Mg3Sn2ZnO6 (P4mm), at 1.5 GPa by DD-r2SCANH => calculated VBM–CBM gap 3.13 eV
TlSe-type In0.5Ga0.5Se (I4/mcm), started as I4cm by HSE06 hybrid DFT => calculated VBM–CBM gap 0.00 eV
WNbCN (P4/mmm), on the lattice of CrNbCN by DFT (PBEsol) => calculated VBM–CBM gap 0.00 eV
ordered Hf0.5Zr0.5CoZn (Amm2) by DFT (PBEsol) => calculated VBM–CBM gap 0.00 eV
Ni6CuAu (P2/m) by N12 => calculated VBM–CBM gap 0.00 eV
ordered MgAs0.5P3.5 (P1), -2% uniaxial strain along [001] by r2SCAN meta-GGA => calculated VBM–CBM gap 0.61 eV
Li2CrBr4 (C2/m), -0.8% biaxial strain in the (010) plane by HSE06 hybrid DFT => calculated VBM–CBM gap 2.89 eV
PtAg2Sn4 (C2/m) by r2SCAN+SOC => calculated VBM–CBM gap 0.00 eV
Bi2Te3 (P-3m1), +2% biaxial strain in the (0001) plane, other dimensions held by r2SCAN+D3(BJ) => calculated VBM–CBM gap 0.83 eV; vs measured: unstrained Bi2Te3 (R-3m): band gap = 0.15 eV (0 K)
GdCuOSe (P4/nmm) by TASK => calculated VBM–CBM gap 2.51 eV
YFeGa5 (P4/mmm) by HSE06 hybrid DFT => calculated VBM–CBM gap 0.00 eV
In8NAs4Sb3 (R3m) by r2SCAN meta-GGA => calculated VBM–CBM gap 0.00 eV